{"compound": "InIrRhZr", "space_group": "I-4m2, no. 119", "method": "r²SCAN", "a [angstrom]": 4.354, "lattice parameter c [angstrom]": 7.169, "ρ_calc [g/cm³]": 12.25, "average nearest-neighbour interatomic distance [angstrom]": 2.820}
{"compound": "NiAs-type CuSn", "space_group": "P63/mmc, no. 194", "system": "+2% biaxial strain in the (0001) plane", "method": "r²SCAN", "a [angstrom]": 4.221, "lattice parameter c [angstrom]": 4.952, "ρ_calc [g/cm³]": 7.921, "average nearest-neighbour interatomic distance [angstrom]": 2.605, "minimum distance from Sn to its nearest neighbors [angstrom]": 2.734, "largest Sn–ligand distance in the first coordination shell [angstrom]": 2.734, "experimental value": "unstrained CuSn (NiAs type, P63/mmc): a = 4.198, c = 5.096 Å (298 K)"}